InCrS3, neutral Cr-on-In antisite defect (Cr_In) in a sheet, supercell of 20 atoms | r2SCAN (remark: doubtful) | E_vac − E_CBM 5.14 eV